First-principles data

Rh (Fm-3m, No. 225), decohesion at a (111) layer of calcium atoms substituting for rhodium, Ca coverage 4.0 atoms nm⁻² or 1 per 4 primitive 1×1 cells, no net cell charge, cleavage through a 2.19 Å interlayer gap | r2SCAN meta-GGA (remark: r2SCAN probably overstates the clean faces' magnetism) | largest site magnetic moment with the two halves pulled rigidly apart by 2.2 Å: 0.43 μ_B | largest site magnetic moment with the two halves moved rigidly far apart: 0.45 μ_B
NbAs (I41md, No. 109), freestanding (100) thin film (t = 0.69 nm), 4-layer slab | r2SCAN meta-GGA (remark: magnetic here, unlike the bulk, perhaps spuriously; functionals differ widely on its moments; another spin state competes) | maximum magnetic moment per atomic site: 0.16 μ_B | algebraically smallest magnetic moment on any atom (largest moment defined as positive): 0.00 μ_B | net magnetic moment per 16-atom cell (sum of atomic moments): 0.58 μ_B